Computed values

Crystal  Symmetry  System  Method  Result
tetragonal BiAgBa  #129  (1 0 0)-oriented surface, 10.0 Å slab  r²SCAN+D3(BJ)-ATM  calculated Eg (direct) 0.267 eV
rhombohedral Li2SeI6  #148  atomically thin sheet, 2 ML  r²SCAN+D4  calculated Eg (direct) 2.014 eV
tetragonal PtSnO4  #109  (1 1 0)-oriented surface, 9.3 Å slab  HISS+SOC  calculated Eg (direct) 2.842 eV
monoclinic ordered Sc0.2In0.8N  #8  (0 1 0)-oriented surface, 3.5 Å slab  HISS  calculated Eg (direct) 2.484 eV
Ti2N2O  Cmc21  (010) surface, 9.0 Å film  N12-SX  calculated Eg (direct) 3.322 eV
monoclinic SnLa2SrO6  #14  (0 0 1)-oriented surface, 6.0 Å slab  HSE06 hybrid DFT  calculated Eg (direct) 3.801 eV
Ca2MgPAs  Cmc21  (100) surface, 8.4 Å film  HISS  calculated Eg (direct) 1.389 eV
trigonal AlPSiS  #156  atomically thin sheet, 2 ML  r²SCAN+D3(BJ)-ATM  calculated Eg (direct) 1.759 eV
InAl3N4  R3m  (11-20) surface, 4.8 Å film  DFT (PBEsol)  calculated Eg (direct) 0.962 eV
tetragonal La2SrS2F4  #139  -  r²SCAN+SOC  calculated Eg (direct) 2.181 eV
orthorhombic IrSbS  #29  (0 1 0)-oriented surface, 12.0 Å slab  r²SCAN+rVV10  calculated Eg (direct) 0.544 eV
tetragonal KHI2  #140  (1 0 0)-oriented surface, 3.9 Å slab  HSE12s  calculated Eg (direct) 4.978 eV
NbAsO5  P4/n  (100) surface, 13.2 Å film  r2SCAN meta-GGA  calculated Eg (direct) 2.974 eV
trigonal RaAs2O6  #162  (11-20)-oriented surface, 9.9 Å slab  HSE06 hybrid DFT  calculated Eg (direct) 4.851 eV
orthorhombic NiSiSe  #29  -  HISS  calculated Eg (direct) 1.033 eV; mh* (harmonic average over directions) 0.291 mₑ
rhombohedral KIBr2  #166  (11-20)-oriented surface, 7.9 Å slab  HSE06 hybrid DFT  calculated Eg (direct) 2.947 eV